Calculated properties

CaYLi2Pb2 (space group C2/m) was studied in PET-OMat-S (machine-learned potential), where its mean atomic volume equals 25.4 A^3/atom. Within AM05, a film with its surfaces parallel to the (110) planes of calcium yttrium sulfide CaYS2 (≈11-Å-thick layer, film plane {100} in the underlying cubic frame, outermost Ca exchanged for Cd) is found to have an average DOS within approximately ±0.2 eV of the Fermi level of 0.315 states/eV per atom. Within DFT (r2SCAN), a neutral Zr-on-Hf antisite in HfZrO (space group P3m1) (27-atom cell) is found to have a mean radial displacement of the defect's first coordination shell (positive outward) of 0.048 angstrom and a maximum host-atom displacement of 0.050 angstrom. CsGeSb (space group Cmc21) was studied in hybrid DFT (HSE06), where its calculated Eg equals 0.49 eV. the Pt-Ag-Cu compound Pt3Ag2Cu2 (space group P-1) was studied in DFT (PBEsol), where its unit cell dimension a equals 2.753 angstrom, its b-axis length equals 4.716 angstrom, its c-axis length equals 8.187 angstrom, its crystallographic density Dx equals 15.20 g cm⁻³, its average nearest-neighbour interatomic distance equals 2.655 angstrom and its average distance from Pt to its 12 nearest neighbors equals 2.730 angstrom. Within hybrid DFT (HSE06), the Mg-Al-Sn compound Mg14AlSn (space group P312) is found to have an average DOS within approximately ±0.4 eV of the Fermi level of 0.389 states/eV per atom. Within DFT (PBEsol), a film with its surfaces parallel to the (001) planes of lanthanum iridium germanide LaIrGe (~10 Å thick, indexed on the ordered crystal's axes, outermost La replaced by Sc) is found to have an average nearest-neighbour interatomic distance of 2.510 angstrom, a geometric thickness (center to center of the outermost atoms) of 8.258 angstrom and a shortest interatomic distance between a substituted site and the remainder of the film of 2.626 angstrom. Within hybrid DFT (HSE06), Cd incorporated on the Fe sublattice in cobalt iron silicide Co2FeSi (space group Fm-3m) (1 in every 8 substituted) is found to have an average DOS within approximately ±0.4 eV of the Fermi level of 0.150 states/eV per atom, a spin polarisation in the vicinity of the Fermi level of 56.77 %, a net spin magnetisation per cell of 42 μB and a largest atomic spin magnetic moment of 3.273 μB.